Computed values

Task: estimate the r2SCAN+rVV10 with HSE06 band edges result for monolayer h-BN on AuIn2(111).
Answer: barrier height ΦBn 2.675 eV and barrier height ΦBp 2.946 eV

Task: estimate the r²SCAN result for HfGe deposited on diamond(110).
Answer: interface energy E_int 3.72 J/m²

Task: estimate the HSE06 with r2SCAN's spin-orbit shift result for a GaS/MoxW1−xS2 (x = 0.75) van der Waals heterostructure.
Answer: calculated bandgap of Mo0.75W0.25S2 2.064 eV and calculated bandgap of GaS 3.297 eV

Q: What does HSE give for GaAs on Ge(110) with Bi incorporated on Ge sites at the interface (impurity sheet density 1.46×10¹⁴ cm⁻²)?
A: The energy change on moving the impurity from the main interface site to a substitutional site in the germanium interior is 0.02 eV, the ΔE (substituting for Ge in Ge atomic layer 2, relative to the main interface site) is 0.02 eV and the energy change on moving the impurity from the main interface site to a substitutional site in the first germanium atomic layer is 0.00 eV.

Q: What does r2SCAN+rVV10 with HSE06 band edges give for P21/m HfTe3(001) on Fddd SrN6(011) (remark: this method failed a lab check: a barrier's change between two metals on one substrate)?
A: The barrier height ΦBn is 2.81 eV and the barrier height ΦBp is 2.10 eV.

Task: estimate the r²SCAN result for ErAs deposited on GaP(110).
Answer: interface energy E_int -0.26 J/m²

Task: estimate the r2SCAN+rVV10 with HSE06 band edges result for Ca3GeO(001) with a VIr3(110) overlayer (remark: this method failed a lab check: a barrier's change between two metals on one substrate).
Answer: barrier height ΦBn 0.69 eV and barrier height ΦBp -0.08 eV

Task: estimate the HSE06+SOC result for the InxGa1−xP (x = 0.5625)/InxGa1−xP (x = 0.3125) interface (substrate: GaAs(001)).
Answer: ΔEc (In0.3125Ga0.6875P relative to In0.5625Ga0.4375P) 0.157 eV, ΔEv (In0.5625Ga0.4375P relative to In0.3125Ga0.6875P) -0.032 eV, calculated bandgap of In0.5625Ga0.4375P 1.835 eV and calculated bandgap of In0.3125Ga0.6875P 1.960 eV

Task: estimate the r2SCAN+rVV10 result for CaMg2As2(0001) grown on MoO3(100).
Answer: work of interfacial separation 0.97 J/m², shortest nearest-neighbour distance across the interface 1.97 angstrom and interface dipole (ID) -2.45 eV

Q: What does HSE06+SOC give for the Al0.75Ga0.25As0.1875Sb0.8125/InP interface (substrate: InP(001))?
A: The ΔEc (InP relative to Al0.75Ga0.25As0.1875Sb0.8125) is -0.640 eV, the ΔEv (Al0.75Ga0.25As0.1875Sb0.8125 relative to InP) is 0.841 eV, the calculated bandgap of Al0.75Ga0.25As0.1875Sb0.8125 is 1.184 eV and the calculated bandgap of InP is 1.384 eV.

Task: estimate the r²SCAN result for Sc3CoC4 on Ga2AsSb(001).
Answer: interface energy E_int -0.18 J/m²

Task: estimate the r²SCAN result for VZn3 deposited on AlGaN2(0001).
Answer: interface energy E_int 1.06 J/m²

Task: estimate the r2SCAN+rVV10 with HSE06 band edges result for SnF3(100) with a CoSi(100) overlayer (remark: this method failed a lab check: a barrier's change between two metals on one substrate).
Answer: barrier height ΦBn 1.37 eV and barrier height ΦBp 2.60 eV

Q: What does r2SCAN+rVV10 give for ScAlN2(110) grown on Cu(110) (remark: this method missed its lab check)?
A: The film electronic permittivity (out-of-plane) is 5.37.

Q: What does r2SCAN+rVV10 with HSE06 band edges give for monolayer InSe on a VTe2 electrode (remark: this method failed a lab check: a barrier's change between two contacts, against spectra)?
A: The barrier height ΦBn is 0.781 eV and the barrier height ΦBp is 1.631 eV.

Task: estimate the r2SCAN+rVV10 with HSE06 band edges result for the ZnGeAs2(101)/CdSiAs2(101) heterointerface, lattice match 2 (remark: not checked against measurements).
Answer: ΔEv (ZnGeAs2 relative to CdSiAs2) 0.30 eV and ΔEc (ZnGeAs2 relative to CdSiAs2) -0.13 eV

Q: What does r2SCAN+rVV10 give for ZnSe(110) grown on LaInO3(100)?
A: The work of interfacial separation is 1.14 J/m², the shortest nearest-neighbour distance across the interface is 1.95 angstrom and the interface dipole (ID) is 1.27 eV.

Task: estimate the r2SCAN+rVV10 result for a CoAl(110)/Ta-terminated Ta2N(10−11) (ε-Fe2N structure) stack.
Answer: work of separation (WoS) 4.12 J/m², work of adhesion (lesser of the work of separation and twice the metal surface energy) 4.12 J/m² and interfacial distance 1.88 angstrom

Q: What does r2SCAN+rVV10 give for a Fe(110)/Li2O(111) (antifluorite structure) stack (remark: this method failed a lab check: a work of adhesion's change between two substrates)?
A: The work of separation (WoS) is 0.85 J/m², the work of adhesion (lesser of the work of separation and twice the metal surface energy) is 0.85 J/m² and the Young's contact angle is 135 deg.

Task: estimate the r2SCAN with HSE06 band edges result for V2AlC deposited on AlGaSb2(001) (remark: this method failed its lab check).
Answer: barrier height ΦBn 0.27 eV and barrier height ΦBp 0.58 eV

Task: estimate the r2SCAN+rVV10 result for the GaP(110)/AlGaAs2(100) [zincblende (110)] heterointerface, lattice match 3 (remark: this method missed its lab check).
Answer: ΔEv (GaP relative to AlGaAs2) -0.18 eV and ΔEc (GaP relative to AlGaAs2) 0.22 eV

Q: What does r2SCAN+rVV10 with HSE06 band edges give for monolayer ZrSe3 on Pt(111) (remark: the sheet didn't stay whole; this method failed a lab check: a barrier's change between two contacts, against spectra)?
A: The barrier height ΦBn is 0.337 eV and the barrier height ΦBp is 0.887 eV.

Task: estimate the r2SCAN+rVV10 with HSE06 band edges result for monolayer HfSe2 on an IrTe2 electrode (remark: this method failed a lab check: a barrier's change between two contacts, against spectra).
Answer: barrier height ΦBn 0.318 eV and barrier height ΦBp 0.818 eV

Task: estimate the r2SCAN+rVV10 with HSE06 band edges result for Fe(110) on C(111) (diamond structure).
Answer: barrier height ΦBn 3.87 eV

Q: What does r2SCAN with HSE06 band edges give for NbAl3 deposited on AlP(001) (remark: this method failed its lab check)?
A: The barrier height ΦBn is -0.01 eV and the barrier height ΦBp is 2.27 eV.

Q: What does r2SCAN+rVV10 with HSE06 band edges give for the InS(010)/TlI(010) heterointerface?
A: The ΔEv (InS relative to TlI) is -0.38 eV.

Q: What does r2SCAN with HSE06 band edges give for VSi2 deposited on Si(001), with segregated W (remark: this method failed its lab check)?
A: The barrier height ΦBn is 0.72 eV and the barrier height ΦBp is 0.40 eV.

Q: What does r2SCAN+rVV10 with HSE06 band edges give for the CuInSe2(110)/InGaAs2(100) [zincblende (110)] heterointerface (remark: not checked against measurements)?
A: The ΔEv (CuInSe2 relative to InGaAs2) is -0.31 eV and the ΔEc (CuInSe2 relative to InGaAs2) is -0.13 eV.

Q: What does r2SCAN+rVV10 give for Aea2 Si2CN4(100) on P63/mmc Ru(0001) (remark: this method missed its lab check)?
A: The film electronic permittivity (out-of-plane) is 2.89.

Q: What does r2SCAN+rVV10 give for LaMg(100) grown on BaS(100)?
A: The shortest nearest-neighbour distance across the interface is 2.92 angstrom and the interface dipole (ID) is 0.53 eV.

Q: What does dielectric-dependent PBE0 give for amorphous Hf0.8Al0.2O1.9 on GaN (remark: a learned potential made the glass)?
A: The calculated electronic band gap of the insulating layer is 6.390 eV.

Q: What does r2SCAN+rVV10 with HSE06 band edges give for a Cr(110)/Sc2Si2O7(110) (thortveitite structure) stack?
A: The barrier height ΦBn is 1.45 eV.